First-principles data

BiCsSSe (R3m, No. 160) / TASK / electron band mass: 0.28 m0
BI3 (P63/m), at 2 GPa / r²SCAN / electron band mass: 1.13 m0
Ag<sub>3</sub>Na<sub>2</sub>FrSb<sub>2</sub> (R-3m, No. 166) / r²SCAN (remark: doubtful: it relaxed to a cell whose proportions differ from the given one's by over 8%) / electron band mass: 0.17 m0
Cs4Pd2Te3Se (Cmc21), Cm order with 50% unlike pairs / PBEsol / electron band mass: 0.63 m0
tantalum pentoxide (C2/m, No. 12), (010) biaxial strain, ε = -1.5% / LAK / electron band mass: 0.73 m0
C<sub>5</sub>Br<sub>8</sub>F<sub>4</sub>N<sub>2</sub>O (C2/c, No. 15) / rVV10 (remark: doubtful: two programs disagree under rVV10) / electron band mass: 1.43 m0
chrysene (C<sub>18</sub>H<sub>12</sub>), 1 GPa / HISS / electron band mass: 1.02 m0
GeSi<sub>5</sub> (P2/c, No. 13), (001) biaxial strain, ε = +3% / HSE06 / electron band mass: 0.27 m0
C<sub>4</sub>H<sub>5</sub>F<sub>2</sub>NO<sub>2</sub> (P2<sub>1</sub>/c, No. 14), 1.5 GPa / r²SCAN / electron band mass: 3.04 m0
AgCa<sub>2</sub>LiCl<sub>6</sub> (R3, No. 146), 1.5 GPa / N12 / electron band mass: 0.57 m0
AlGaBP<sub>3</sub> (Cm, No. 8), keeping the GaAlBAs<sub>3</sub> lattice / MS0 / electron band mass: 0.33 m0
C<sub>4</sub>Cl<sub>3</sub>CoO<sub>4</sub>Si (R3, No. 146) / rVV10 / electron band mass: 3.52 m0